* bixbyite indium(III) oxide, F interstitial neighboring a H interstitial, charge 0, atom: In with 5 O at 2.11 to 2.21 Å and 1 F at 2.14 Å, 2.1 Å from the defect: r2SCAN meta-GGA ground-state Bader charge of In 1.96 e, defect-induced change in the Bader charge on indium 0.03 e
* Si(111), with one H on each top Si atom, F atom (in ClF, which has no bond to the surface; bonded to Cl) of reacted ClF3 (split into ClF (with no bond to the surface) and 2 × F (on Si)), coverage 0.87 per nm²: r2SCAN on r2SCAN+rVV10 geometries (remark: other products may be lower; less sure, as electrons probably drifted into a level that the hole pulls down; a charge-transfer final state, so the main line may lie higher) atoms-in-molecules (AIM) charge on F with the core vacancy present and its charge counted 0.07 e, increase in the adsorbate's Bader electron population with the core hole (an overestimate of the charge transfer) 0.70